Simulation summary

At the r2SCAN+rVV10 level, ZnCd4S2Se3 (R3m) (biaxially strained by +1% in the (0001) plane) shows an energy relative to the unstrained cell of 1.446 meV/atom and a mean in-plane stress, positive in tension of 0.888 GPa.

According to LDA, Cd4ZnSeTe4 (I-4m2) (-2.25% biaxial (001) strain at constant perpendicular cell length) has an energy relative to the unstrained cell of 10.92 meV/atom and a mean in-plane stress, positive in tension of -2.638 GPa.

At the PBEsol level, ordered Mg0.5Zn0.5O (Cmmm) (biaxially strained by +1% in the (001) plane) shows an energy relative to the unstrained cell of 0.708 meV/atom and a mean in-plane stress, positive in tension of 1.315 GPa.

At the GFN1-xTB (tight binding) level, GeSi2 (P-3m1) (biaxially strained by +3% in the (0001) plane) shows an energy relative to the unstrained cell of 19.52 meV/atom and a mean in-plane stress, positive in tension of 4.268 GPa.